{"compound": "monoclinic ordered CoGe0.5Si0.5", "space_group": "P21/m", "method": "optB88-vdW", "calculated band gap [eV]": 0.00}